DFT results

At the r2SCAN level, MgCd<sub>2</sub>HgTe<sub>4</sub> (P3m1, trigonal) (P3m1 configuration, 40% heteroatomic pairs) shows an energy relative to the P3m1 order with 20% unlike pairs of -1.126 meV/atom.
At the OFR2 level, TaMoSi<sub>2</sub>C<sub>4</sub> (P3m1, trigonal) (P3m1 configuration, 30% heteroatomic pairs) (remark: doubtful: it includes the strain energy of another functional's geometry) shows an energy relative to the P3m1 order with 20% unlike pairs of 59.48 meV/atom.
At the MS-B86bl level, WTiSi<sub>2</sub>C<sub>4</sub> (P3m1, trigonal) (P3m1 configuration, 30% heteroatomic pairs) (remark: doubtful: it includes the strain energy of another functional's geometry) shows an energy relative to the P3m1 order with 20% unlike pairs of 38.33 meV/atom.
According to PBEsol, Hf<sub>2</sub>TiSiC<sub>4</sub> (P3m1, trigonal) (P3m1 configuration, 10% heteroatomic pairs) has an energy relative to the P3m1 order with 20% unlike pairs of -42.35 meV/atom.
According to WC, MgCdHg<sub>2</sub>Se<sub>4</sub> (P3m1, trigonal) (P3m1 configuration, 30% heteroatomic pairs) (remark: doubtful: it includes the strain energy of another functional's geometry) has an energy relative to the P3m1 order with 20% unlike pairs of 1.172 meV/atom.
At the SevenNet-0 (machine-learned potential) level, Hf2ZrSiC4 (P3m1) (P3m1 order with 10% unlike pairs) shows an energy relative to the P3m1 order with 20% unlike pairs of 3.278 meV/atom.
According to r2SCAN, MgHg<sub>4</sub>S<sub>5</sub> (P3m1, trigonal) (P3m1 configuration, 10% heteroatomic pairs) has an energy relative to the P3m1 order with 20% unlike pairs of -0.985 meV/atom.
At the r2SCAN level, In<sub>2</sub>Ga<sub>3</sub>Al<sub>3</sub>As<sub>8</sub> (P3m1, trigonal) (P3m1 configuration, 30% heteroatomic pairs) shows an energy relative to the P3m1 order with 20% unlike pairs of 0.061 meV/atom.